hexagonal TaB2 (-2% uniaxial strain along [11-20]) was studied in DFT-r2SCAN, where its average lateral strain equals 0.480 %.